An H atom (neighbours In at 1.95 Å (which has 4 O), In at 2.03 Å (6 O); nearest O at 2.60 and 2.66 Å) at an O vacancy holding one H (charge 0; as H on metal; the missing O was bonded to 3 In and 1 Zn; nearest metals In at 1.8 Å, Zn at 2.1 Å, In at 2.2 Å, In at 2.4 Å and Ga at 3.3 Å) in a-InGaZnO (In:Ga:Zn = 2:1:1) was studied in r²SCAN (remark: not checked against measurements; a learned potential made the glass; it may ionize in a larger cell; this form is never the stable one in HSE06), where its ¹H a_iso equals 238 MHz, its weakest principal hyperfine coupling to the hydrogen-1 nucleus equals 237 MHz, its ¹H A-tensor principal value (middle by absolute value) equals 238 MHz and its A_max(¹H) (hyperfine principal value of largest magnitude) equals 241 MHz. Within transition-state theory on optB88-vdW//r²SCAN+rVV10, MoCl5 adsorbed on a full inhibitor layer of methanethiol (bound by MeSH → CH3S* + ½ H2; 7.8 per nm²), less one molecule per cell, on clean (110) facet of Mo (1.54 nm² of surface per supercell) (remark: not checked against measurements; each molecule is taken to wait as the bound ion; the adsorbed precursor is ionized, so this holds only at about one per cell; with estimated vibrations) is found to have an Arrhenius desorption activation energy of the intact molecule at 400 °C of 2.17 eV, a log10 of the first-order rate constant for molecular desorption in s⁻¹ at 250 °C of -4.1, a log10 of the first-order rate constant for molecular desorption in s⁻¹ at 400 °C of 0.6 and a log10 of the first-order rate constant for molecular desorption in s⁻¹ at 550 °C of 3.5. the gas-phase dissociation SiH(NMe2)⁻ → Si(NMe2) + H⁻ was studied in ωB97M-V//ωB97X-D3(BJ) (remark: not checked against measurements; more diffuse functions might bind the anion more; the ion is at best metastable), where its fragmentation energy at 0 K equals 2.48 eV. adsorbed SiH₂F₂ on Si-terminated tetragonal MoSi₂(112) was studied in RPBE//rev-vdW-DF2 (remark: the same calculation in rev-vdW-DF2 missed its lab check), where its adsorption energy E_ads (negative = bound) equals 0.09 eV and its formation energy E_f with respect to gaseous HF, SiH₄ and H₂ equals -2.13 eV. Within r²SCAN on r²SCAN+rVV10 geometries, a Ge atom (in Cl3Ge; bonded to 3 Cl, and to Ge of the surface) of reacted GeCl4 (split into Cl3Ge (on Ge) and Cl (on Si)) on Si₀.₅Ge₀.₅(100)-2×1 with 1 ML of H (one on every dimer atom) (at a coverage of 0.82/nm²) (remark: one random arrangement of the alloy; other products may be lower) is found to have a ground-state QTAIM charge of Ge of 1.36 e, a Bader charge on Ge in the core-hole state, including the charge of the hole of 1.34 e and a Bader electrons gained by the adsorbate upon core-hole creation (overestimates the charge transfer) of 0.50. the platinum–lead neutral-atom pair in isolation (spin-polarized (unrestricted), lowest state found) was studied in scalar-relativistic ωB97M-V (remark: unlike r2SCAN's), where its net unpaired electron count at an internuclear distance of 0.5 Å equals 2. An oxygen divacancy in HfZrO₄ [#7] (ordered alloy, ground-state structure in each charge state) was studied in r²SCAN (remark: not checked against measurements), where its relaxation volume at charge +1, Fermi level at the top of the valence band equals -3.1 Å3 and its Ω_rel for q = +1 with EF at the conduction-band minimum equals -1.0 Å3. The etch step (*Ge)2GeCl2 + Cl(g) → (*Ge)GeCl3 + *Ge• (Cl• breaking the Ge-Ge back bond; once the site has reacted with 1 Cl2) on Ge(100)-(2×1), with one Cl on each dimer atom (1.28 nm² cell) was studied in transition-state theory on RPBE//r²SCAN+rVV10 (remark: r2SCAN+rVV10 missed its lab check on barriers; includes the strain of a crowded layer; semilocal DFT tends to lower or remove radicals' barriers; the path was followed in a higher electronic state), where its lg(k/s⁻¹) at 25 °C, reactant already adsorbed equals 4.9. Within ωB97X-D3(BJ), gaseous Pt(C2H4)(CO)3 (name: tricarbonyl(ethylene)platinum) is found to have a minimum center–ligand bond length r(Pt–C) of 1.949 Å, a maximum centre-to-ligand Pt–C distance of 2.310 Å, a smallest angle subtended at platinum by two bonded carbon atoms of 108 deg, a largest ∠C–Pt–C of 113 deg, a smallest C-Pt-C2H4 angle of 101 degrees and a largest C-Pt-C2H4 angle of 111 degrees. Within r²SCAN ΔSCF on r²SCAN+rVV10 geometries, a C atom (in C2H6N; bonded to 3 H and N; one of 2 alike) of the adsorbed product of the step Hf(NMe2)4 → Hf(NMe2)3* + NMe2* on bare GaAs (110) substrate (at a coverage of 0.74/nm²) (remark: not checked against measurements; the product may have lower forms) is found to have a C 1s CLS vs. the C site with one N and 3 H as bonded neighbours in gas-phase TDMAHf of -0.95 eV, a C 1s binding-energy shift excluding final-state relaxation (reference: C bonded to 3 H and N in the gas-phase Hf(NMe2)4 precursor) of 0.49 eV and a final-state contribution to the C 1s binding energy shift relative to C bonded to 3 H and N in gas-phase Hf(NMe2)4 of -1.44 eV. NbN [#225] (under (001)[110] shear, all other stress components relaxed) was studied in r²SCAN (remark: in r2SCAN the structure is unstable, or nearly so, even before it's strained), where its ΔV/V0 at shear strain γ = 38.5% equals 0.5 %, its ΔV/V0 at shear strain γ = 42% equals 0.9 %, its ΔV/V0 at shear strain γ = 43.7% equals 1.2 % and its ΔV/V0 at shear strain γ = 45.5% equals 1.4 %. wurtzite AlN with Yb on 16.7% of the cation sites (stress-free, one quasi-random Al40Yb8N48 cell, uniform polarization reversal through the layered hexagonal structure) was studied in HSE06 on r²SCAN+rVV10 geometries (remark: 4f levels left out), where its calculated E_gap (at the transition state) equals 3.52 eV. Within r²SCAN, a Ga atom (bonded to 4 O; 3.97 Å from the defect) at interstitial H (charge -1; as H on metal; nearest metals Zn at 1.7 Å, In at 1.9 Å, Zn at 2.8 Å, Zn at 2.9 Å and Zn at 3.2 Å) in a-InGaZnO (In:Ga:Zn = 1:3:6) (remark: not checked against measurements; a learned potential made the glass; usually not the lowest form at this charge; without the cell's charged background, about 0.2 eV higher per unit of positive charge; with the core hole its sign may differ) is found to have an initial-state contribution to the Ga 1s binding energy shift from the average over Ga atoms in the defect-free film of -0.15 eV and a Ga 1s binding energy shift in the initial-state approximation, relative to the same atom without the defect of -0.05 eV. Within transition-state theory on optB88-vdW//r²SCAN+rVV10 (no better than guessing on published processes), the initial uptake of MoCl5 after the inhibitor butylphosphonic acid (100 Pa; a layer with a one-molecule gap in each cell wherever it stays) on clean molybdenum (110) versus OH-terminated amorphous Ta₂O₅ (4.7 OH/nm²) (P_prec = 10 Pa) (remark: r2SCAN+rVV10 missed its lab check on sticking probabilities; first steps on ideal surfaces, not a film's selectivity; one patch of a glass that a learned potential made; the slab has a lower form; this approach missed its lab check on selectivity; uptake on Ta2O5 is rough) is found to have a lg of the substrate-to-substrate uptake rate ratio, Mo(110) divided by Ta₂O₅, T = 250 °C of 0.0. the third transition state in the aqueous cleavage of the Si-O bond of Si(OH)F2-OSiH3 (a cluster model of SiO2) by water (helped by H3PO4) (3 further explicit waters, etchant at 1 mol/L, associative path; at this point: H transfer) was studied in ωB97M-V/SMD//B3LYP-D4, where its Si-O Wiberg bond order (bond to the leaving group) equals 0.47, its partial charge on the central Si from IAO population analysis equals 1.97 e and its net atomic charge of the leaving O from IAO population analysis equals -0.92 e. Within HSE, a N3≡Ga• dangling bond near the HfO₂/GaN(0001) interface (0.7 Å into the GaN from interface 1, the Ga face, (0001), of GaN against HfO2, total charge +1, reaction: Ga-H + H on an anion → bare Ga + H2) (remark: one path at one site in one model; not checked against measurements) is found to have an initial-state energy relative to an isolated neutral dangling bond, gas-phase H₂ and a hole at the valence-band maximum of GaN of -3.38 eV, an energy of the transition structure minus the summed energies of a lone neutral dangling bond, a gas-phase H₂ molecule and a hole at the GaN VB maximum of -2.56 eV and an EFS relative to isolated DB⁰ + H₂(g) + h⁺ at the GaN VBM of -2.95 eV. Within r²SCAN+rVV10 on rev-vdW-DF2 geometries, an ordered monolayer of the phosphonic acid C11H25O4P (R-PO(OH)2 → RPO3H* + H*, R = 11-hydroxyundecyl, H* on a surface anion) on adsorbate-free anatase TiO₂(101) (remark: this kind of calculation missed its lab check; at one density or more, protons moved, so the layer isn't quite the equation's product) is found to have an optimal packing density among 2.58, 3.45 and 5.17 (lowest energy per molecule) of 2.58 molecules/nm². Within B2GP-PLYP-D3(BJ)//ωB97X-D3(BJ), the gas-phase dissociative ionization e⁻ + InH2(OMe) → InH2⁺ + OCH3 + 2 e⁻ (remark: not checked against measurements) is found to have a thermodynamic threshold (T = 0 K) of 10.02 eV. Within RPBE//rev-vdW-DF2, the reaction SiHF2* → SiHF* + F* on Si-terminated NiSi2(111) (remark: not checked against measurements) is found to have a ΔE of reaction with adsorbates at infinite separation of 0.11 eV. Within HSE06 on r²SCAN geometries, a Ga atom (bonded to 4 O; 3.76 Å from the defect) at an O vacancy holding one H (charge +1; as H on metal; the missing O was bonded to 2 In and 2 Ga; nearest metals In at 2.2 Å, Ga at 2.4 Å, Ga at 2.4 Å, In at 2.8 Å and Ga at 3.4 Å) in amorphous oxide of In and Ga in the atomic ratio 1:1 (remark: such values missed their lab check; a learned potential made the glass; the sign means little, as η is near 1) is found to have a C_Q(⁷¹Ga) of 27.5 MHz. Within ωB97M-V//ωB97X-D3(BJ), the gas-phase reaction Ta(SiH₃)F₄⁻ → Ta(SiH₃)F₃ + F⁻ (remark: not checked against measurements) is found to have a fragmentation energy at 0 K of 4.17 eV. the reaction cyclo[CH(SiH2)CHCHCHCH]* → (Cp)* + SiH2* on Si-terminated NbSi2(10-12) was studied in rev-vdW-DF2, where its breaking Si-C bond distance at the TS equals 2.38 Å, its abs(ν_imag) at the TS, rigid slab equals 229 cm⁻¹, its net atomic Bader charges summed over the adsorbate in the transition state equals -0.86 e and its ZPE(TS) − ZPE(reactant state) equals -0.06 eV. Zr5Sb3S [P63/mcm] (r2SCAN structure) was studied in r²SCAN + SOC, where its Sharvin conductance per unit area through the (0001) plane equals 0.378 ×10¹⁵ S/m², its Sharvin conductance per unit area through the (101̄0) plane equals 0.241 ×10¹⁵ S/m², its Sharvin conductance per unit area through the (112̄0) plane equals 0.245 ×10¹⁵ S/m² and its Sharvin conductance per unit area through the (101̄1) plane equals 0.344 ×10¹⁵ S/m². Ce-alloyed polar Pca2₁ HfO₂ with Ce on 6.25% of cation sites ((001) film, 0% biaxial strain, Hf₃₀Ce₂O₆₄ SQS cell, single domain, axis 1 = long axis, axis 3 ∥ P (fluorite reference)) was studied in DFT-LDA (remark: not checked against measurements), where its stiffness coefficient C11 equals 414 GPa, its stiffness coefficient C22 equals 410 GPa, its stiffness coefficient C33 equals 394 GPa, its stiffness coefficient C23 equals 143 GPa, its stiffness coefficient C13 equals 136 GPa and its stiffness coefficient C12 equals 171 GPa.